DFT results

Q: What does DD-r2SCANH give for an indium-on-niobium substitution (InNb) in Li2NbO3 [C2/m] (1 in 6)?
A: The calculated largest Eg near the Fermi energy is 2.405 eV and the calculated E_gap (HOMO-LUMO) is 2.366 eV.

Task: estimate the DFT (LDA) result for N substituting for S in Sr2Fe3O3S2 [Pbam] (1 in 8).
Answer: electronic DOS in a window of about ±0.4 eV centered on the Fermi energy 0.613 states/eV per atom, spin polarisation near the Fermi level -51.00 %, total spin magnetic moment of the cell 45.09 μ_B and largest atomic spin magnetic moment 3.409 μ_B

Q: What does DFT (r2SCAN) give for a niobium-on-zirconium substitution (NbZr) in Zr3O [P6_322] (1 in 18)?
A: The a-axis lattice constant is 5.630 Å, the lattice constant c is 5.185 Å, the average distance from the impurity site to the 2 nearest atoms is 2.227 Å and the change in average atomic volume is -1.060 %.

Task: estimate the DFT (r2SCAN) result for the (110) surface plane of MoPt2 [Immm] (6.8 Å film).
Answer: surface formation energy 2.1 J/m²

Q: What does HISS give for ordered Mg0.5Cd0.5S0.25Te0.75 [Cm]?
A: The calculated direct band gap is 2.396 eV and the mh* (harmonic average over directions) is 0.388 m_e.

Q: What does DFT (PBEsol) give for the (110) surface plane of TiNiZnIn [F-43m] (4.4 Å film)?
A: The vacuum work function is 4.5 eV.

Task: estimate the DFT (LDA) result for Cd substituting for Al (site 1 of 5) in MgLa2Al7 [P-4m2] (1 in 28) (remark: doubtful: it includes the strain energy of another functional's geometry).
Answer: substitutional energy -0.1 eV

Q: What does DFT (r2SCAN) give for the neutral platinum vacancy (VPt) in Mg3Y3Pt2Cu [P31m] (27-atom cell, from the pure elements)?
A: The energy of formation is 3.1 eV.

Task: estimate the DFT (PBEsol) result for V3PO7 [R3m] (remark: without LO-TO splitting).
Answer: ω_max(Γ) 1071 cm-1

Task: estimate the rMS-RPBEl result for a bismuth-on-copper substitution (BiCu) in Cu3Au-type PtCu3 (1 in 24).
Answer: electronic DOS in a window of about ±0.4 eV centered on the Fermi energy 0.347 states/eV per atom

Task: estimate the r2SCAN+D3(BJ) result for a neutral Ti-on-P antisite in ScTiP [P4/nmm] (48-atom cell).
Answer: electronic DOS in a window of about ±0.4 eV centered on the Fermi energy 0.791 states/eV per atom

Task: estimate the DFT (PBEsol) result for the (101) surface plane of NbPt3Al2 [P4/mmm] (5.5 Å film).
Answer: electronic DOS in a window of about ±0.2 eV centered on the Fermi energy 0.553 states/eV per atom

Q: What does DFT (r2SCAN) give for the (100) surface plane of Au8InSn2 [C2/m] (14.7 Å film)?
A: The calculated energy gap is 0.0 eV.

Q: What does r2SCAN+D3(BJ)-ATM give for the (010) surface of Cd2HgZn2S5 [Cm] (4.0 Å film)?
A: The VBM depth below vacuum is 6.1 eV.

Q: What does DFT (PBEsol) give for the (11-20) surface plane of PtNiAl3 [P3m1] (8.2 Å film)?
A: The surface formation energy is 1.7 J/m².

Task: estimate the DFT (r2SCAN) result for Co3Cu3Ni2 [P2/m].
Answer: electronic DOS in a window of about ±0.4 eV centered on the Fermi energy 0.784 states/eV per atom, spin polarisation near the Fermi level -64.26 % and largest atomic spin magnetic moment 1.951 μ_B